{"formula": "rhombohedral BaNi3 (11-20)", "sg": "R-3m", "case": "6.1 Å thin film", "xc": "DFT (r2SCAN)", "density of states within about 0.2 eV of the Fermi level [states/eV per atom]": 0.703, "spin polarisation near the Fermi level [%]": -40.58, "largest spin moment on one atom [μB]": 0.789}
{"formula": "orthorhombic FePtCu (100)", "sg": "Imm2", "case": "4.0 Å thin film", "xc": "AM05", "density of states within about 0.2 eV of the Fermi level [states/eV per atom]": 0.925, "spin polarisation near the Fermi level [%]": -65.40, "largest spin moment on one atom [μB]": 3.146}
{"formula": "tetragonal TaNb9 (101)", "sg": "P4/mmm", "case": "6.4 Å thin film", "xc": "HISS", "density of states within about 0.2 eV of the Fermi level [states/eV per atom]": 0.830}
{"formula": "tetragonal Zr2PtGe2 (100)", "sg": "P4/mbm", "case": "13.1 Å thin film", "xc": "DFT (r2SCAN)", "density of states within about 0.2 eV of the Fermi level [states/eV per atom]": 0.486}
{"formula": "rhombohedral HfTiN2", "sg": "R-3m", "xc": "r2SCAN+SOC", "density of states within about 0.2 eV of the Fermi level [states/eV per atom]": 0.392, "mean Fermi velocity [10⁵ m/s]": 6.467}
{"formula": "AlB2-type tantalum diboride (11-20)", "case": "6.2 Å thin film", "xc": "BLYP", "density of states within about 0.2 eV of the Fermi level [states/eV per atom]": 0.230}
{"formula": "tetragonal PdZrAs2 (100)", "sg": "P4/nmm", "case": "3.9 Å thin film", "xc": "DFT (r2SCAN)", "remark": "doubtful", "density of states within about 0.2 eV of the Fermi level [states/eV per atom]": 0.347}
{"formula": "orthorhombic V11Ru (001)", "sg": "Immm", "case": "6.2 Å thin film", "xc": "SOGGA", "density of states within about 0.2 eV of the Fermi level [states/eV per atom]": 1.512}
{"formula": "HfCuSi2", "case": "film with its surfaces parallel to the (100) planes, approximately 7 Å thick, with Ni on the outermost Cu sites", "xc": "DFT (LDA)", "density of states within about 0.2 eV of the Fermi level [states/eV per atom]": 0.526}
{"formula": "IrPd2Sn4", "sg": "R-3m", "case": "(10-11) surface, 10.8 Å film", "xc": "hybrid DFT (HSE06)", "density of states within about 0.2 eV of the Fermi level [states/eV per atom]": 0.411}
{"formula": "rhombohedral Mg4PdAu2", "sg": "R-3m", "xc": "SOGGA", "density of states within about 0.2 eV of the Fermi level [states/eV per atom]": 0.322}
{"formula": "cubic MgCu2In", "sg": "Fm-3m", "xc": "DFT (r2SCAN)", "density of states within about 0.2 eV of the Fermi level [states/eV per atom]": 0.203, "mean Fermi velocity [10⁵ m/s]": 13.13}
{"formula": "cubic EuTl3 (111)", "sg": "Pm-3m", "case": "8.2 Å thin film", "xc": "DFT-PBEsol", "remark": "doubtful", "density of states within about 0.2 eV of the Fermi level [states/eV per atom]": 1.302}
{"formula": "Ag4Cu5", "case": "(001) film, about 12 Å thick ({531} on the underlying cubic axes), with Al for the outermost Ag", "xc": "HSE03", "density of states within about 0.2 eV of the Fermi level [states/eV per atom]": 0.294}
{"formula": "tetragonal AuZn2Ga (110)", "sg": "P4/mmm", "case": "9.8 Å thin film", "xc": "DFT (LDA)", "density of states within about 0.2 eV of the Fermi level [states/eV per atom]": 0.257}
{"formula": "cubic Ta2WMn (110)", "sg": "Fm-3m", "case": "4.4 Å thin film", "xc": "hybrid DFT (HSE06)", "density of states within about 0.2 eV of the Fermi level [states/eV per atom]": 0.802}
{"formula": "ZrNbAlC", "sg": "P-3m1", "case": "(11-20) surface, 8.0 Å film", "xc": "DFT-PBEsol", "density of states within about 0.2 eV of the Fermi level [states/eV per atom]": 0.668}
{"formula": "Ti2InS", "sg": "R3m", "case": "(11-20) surface, 10.0 Å film", "xc": "DFT (r2SCAN)", "density of states within about 0.2 eV of the Fermi level [states/eV per atom]": 0.684}
{"formula": "rhombohedral La3ZnN (11-20)", "sg": "R-3c", "case": "10.6 Å thin film", "xc": "DFT-PBEsol", "density of states within about 0.2 eV of the Fermi level [states/eV per atom]": 0.951}
{"formula": "YB2C2", "sg": "I4/mcm", "case": "(101) surface, 8.5 Å film", "xc": "r2SCAN+D3(BJ)", "density of states within about 0.2 eV of the Fermi level [states/eV per atom]": 0.172}
{"formula": "tetragonal MnNiCu2 (100)", "sg": "I4/mmm", "case": "7.0 Å thin film", "xc": "DFT (r2SCAN)", "density of states within about 0.2 eV of the Fermi level [states/eV per atom]": 0.462, "spin polarisation near the Fermi level [%]": -38.01, "largest spin moment on one atom [μB]": 4.126}
{"formula": "tetragonal SrCa3Zn2 (110)", "sg": "P4mm", "case": "5.3 Å thin film", "xc": "BLYP", "remark": "doubtful", "density of states within about 0.2 eV of the Fermi level [states/eV per atom]": 0.969}
{"formula": "cubic TaMn (110)", "sg": "Pm-3m", "case": "6.4 Å thin film", "xc": "HISS", "density of states within about 0.2 eV of the Fermi level [states/eV per atom]": 0.302, "spin polarisation near the Fermi level [%]": -55.26, "largest spin moment on one atom [μB]": 3.644}
{"formula": "ScFeC2", "sg": "P4/nmm", "case": "(100) surface, 8.3 Å film", "xc": "DFT-PBEsol", "density of states within about 0.2 eV of the Fermi level [states/eV per atom]": 0.553, "spin polarisation near the Fermi level [%]": -53.96, "largest spin moment on one atom [μB]": 1.897}
{"formula": "Co2Ni3As2", "case": "film with its surfaces parallel to the (010) planes, thickness ≈ 11 Å, indices referred to the ordered cell, Ru substituted for the outermost Co", "xc": "hybrid DFT (HSE06)", "remark": "doubtful: the cells may be in different spin or electronic states, so their differences needn't come from the stated change", "density of states within about 0.2 eV of the Fermi level [states/eV per atom]": 0.528}
{"formula": "tetragonal Nb8Ru (101)", "sg": "I4/mmm", "case": "9.2 Å thin film", "xc": "GAM", "density of states within about 0.2 eV of the Fermi level [states/eV per atom]": 1.042}
{"formula": "monoclinic Ti6C3O2 (110)", "sg": "C2/m", "case": "13.0 Å thin film", "xc": "DFT (r2SCAN)", "density of states within about 0.2 eV of the Fermi level [states/eV per atom]": 0.433}
{"formula": "Ta3Al", "sg": "Cmcm", "case": "(001) surface, 4.7 Å film", "xc": "r2SCAN+SOC", "density of states within about 0.2 eV of the Fermi level [states/eV per atom]": 1.155}
{"formula": "PdSn", "case": "(110) film, about 10 Å thick, with Si for the outermost Sn", "xc": "DFT-PBEsol", "density of states within about 0.2 eV of the Fermi level [states/eV per atom]": 0.345}
{"formula": "tetragonal FeCo2Pt3Ni2 (110)", "sg": "P4mm", "case": "9.4 Å thin film", "xc": "DFT (r2SCAN)", "density of states within about 0.2 eV of the Fermi level [states/eV per atom]": 0.773, "spin polarisation near the Fermi level [%]": -61.48, "largest spin moment on one atom [μB]": 3.276}
{"formula": "Sr2CuSi", "sg": "R3m", "xc": "DFT (r2SCAN)", "density of states within about 0.2 eV of the Fermi level [states/eV per atom]": 0.630, "mean Fermi velocity [10⁵ m/s]": 3.654}
{"formula": "cubic Ta2NbRu (110)", "sg": "Fm-3m", "case": "9.0 Å thin film", "xc": "hybrid DFT (HSE06)", "density of states within about 0.2 eV of the Fermi level [states/eV per atom]": 0.641}